First-principles data

Formula  Symmetry  Functional  Remark  E_form [eV atom⁻¹]  experimental value
trigonal Ge₃S₂Te  P3̄m1  GGA-PBE  -  -0.14  -
orthorhombic Zr₂N₂O  Pnma  GGA-PBEsol  -  -2.23  -
Ga2Al3BN6  Cm  PET-MAD-S 1.6 (machine-learned potential)  -  -1.10  -
Sn4S2SeTe  Pm  MS2  doubtful: it includes the strain energy of another functional's geometry  -0.37  -
hexagonal TiCrP  P6̄2m  LAK  doubtful: it includes the strain energy of another functional's geometry  -0.76  -
orthorhombic lead titanium oxide (PbTiO₃)  Amm2  LDA  -  -2.62  PbTiO3 (tetragonal, P4mm): formation enthalpy -1145.2 kJ/mol (298 K)
ScPb2BiO6  P4/mmm  LDA  -  -1.89  -
V6SnGe  P-6m2  GGA-PBEsol  -  -0.11  -
rhombohedral InBAsSb  R3m  PET-OMat-S (machine-learned potential)  doubtful: it includes the strain energy of another functional's geometry  0.17  -
Re2S3Te  P3m1  MACE-MPA-0 (machine-learned potential)  doubtful: it includes the strain energy of another functional's geometry  -0.14  -
tetragonal Mn₂TlS₂  I4/mmm  GGA-PBEsol  -  -0.47  -
HfVO4  Pc  GGA-PBEsol  -  -2.94  -
orthorhombic Sc₂TaNbO₈  Immm  GGA-PBEsol  -  -3.19  -
cubic scandium(III) oxide  Ia3̄  GGA-PBE  -  -3.55  formation enthalpy -1909.9 kJ/mol (298 K)
YGaAl2N4  P-42m  PET-OMAD-S+D3(BJ) (machine-learned potential)  -  -1.19  -
tetragonal ordered Hf₀.₂₅Zr₀.₇₅S₂  I4̄2m  LDA  doubtful: it includes the strain energy of another functional's geometry  -1.53  -
Ag2Bi  R-3m  PET-OMAD-S (machine-learned potential)  -  0.17  -
hexagonal Sr₃Ir₂MnO₉  P6₃mc  PBE+U  -  -2.14  -
orthorhombic Ag₄CuNiSb₂  Pmm2  MACE-MPA-0 (machine-learned potential)  -  0.09  -
rhombohedral ordered SnS₀.₅Se₀.₅  R3̄m  PET-OMat-S (machine-learned potential)  -  -0.43  -
rhombohedral H₂TaNbS₆  R3  PBE+D3(BJ)  -  -0.54  -
orthorhombic Ge₂ZrTiO₈  Pmm2  MACE-MPA-0 (machine-learned potential)  doubtful: it relaxed to a cell whose proportions differ from the given one's by over 8%  -2.39  -
trigonal ordered In₀.₅Ga₀.₅P  P3m1  PBE+D3  doubtful: it includes the strain energy of another functional's geometry  -0.29  -
orthorhombic Fe₆CuZn₅B₃  Cmcm  GGA-PBE  -  -0.06  -